Simulation summary

Compound & Symmetry & Case & Method & Remark & Result \\
\hline
c-Si(110) & - & hydrogen-terminated film, 7.7 Å thick & DFT-LDA & - & γ (relative to bulk and molecular H$_2$) 0.112 J/m^2 \\
ordered K$_{0.5}$Na$_{1.5}$Se & P$\bar{4}$m2, tetragonal & - & DFT-LDA & - & calculated bandgap 2.06 eV \\
ordered Hf$_{0.5}$Ti$_{0.5}$Se$_2$(010) & P2$_1$/m, monoclinic & t$_{film}$ = 7.7 Å & MACE-MPA-0 (machine-learned potential) & - & specific surface energy 0.26 J/m^2 \\
Hf$_2$Zr$_2$C$_3$N & R$\bar{3}$m, rhombohedral & Mo-on-Hf substitution, sublattice concentration 1/8 & r2SCAN meta-GGA & - & DOS within ~0.4 eV of E$_F$ 0.228 states/eV per atom \\
ordered PbS$_{0.5}$Se$_{0.5}$(100) & Pmmn, orthorhombic & t$_{film}$ = 4.3 Å & DFT (PBE) & - & CBM depth below vacuum 3.17 eV \\
LaNi$_2$Ge$_2$(100) & I4/mmm, tetragonal & t$_{film}$ = 6.2 Å & DFT (PBEsol) & - & ⟨d$_{NN}$⟩ 2.457 angstrom; slab thickness d between the centres of the outermost atoms 4.300 angstrom; minimum atomic pair distance r$_{min}$ 2.251 angstrom \\
Mg5Se2Te3 & C2/m & (100) surface, 9.2 Å film & rSCAN & doubtful: it includes the strain energy of another functional's geometry & specific surface energy 0.32 J/m^2 \\
InBP2 & R3m & - & DFT (PBE) & - & ΔE$_f$ 0.15 eV atom⁻¹ \\
InAg$_3$(100) & I4/mmm, tetragonal & t$_{film}$ = 8.4 Å & optB88-vdW & doubtful: the k-mesh, or the interpolation on it, may be too coarse & DOS within ~0.2 eV of E$_F$ 0.365 states/eV per atom \\
NaAgO(110) & F$\bar{4}$3m, cubic & t$_{film}$ = 6.0 Å & PBE+D3(BJ) & doubtful: it includes the strain energy of another functional's geometry & specific surface energy 0.60 J/m^2 \\
GaAlAsSb & P3m1 & (11-20) surface, 8.5 Å film & DFT-LDA & - & CBM depth below vacuum 4.23 eV \\
CrB-type SrSi & Cmcm, orthorhombic & - & r²SCAN+rVV10 & doubtful & ⟨v$_F$⟩ 3.761 10⁵ m/s \\
Ca$_2$NF(11$\bar{2}$0) & R$\bar{3}$m, rhombohedral & t$_{film}$ = 5.3 Å & PBE+D3 & - & CBM depth below vacuum 2.36 eV \\
TiSiGe & Fdd2 & (100) surface, 6.1 Å film & DFT (PBEsol) & - & DOS within ~0.2 eV of E$_F$ 0.771 states/eV per atom \\
PdCd$_3$ & - & (111)-oriented film, thickness ~7 Å, Ag replacing the outermost Cd atoms & DFT (PBEsol) & - & work function Φ 4.69 eV \\
BiSb3Se5S & Pm & - & MACE-MPA-0 (machine-learned potential) & doubtful: it includes the strain energy of another functional's geometry & ΔE$_f$ -0.28 eV atom⁻¹ \\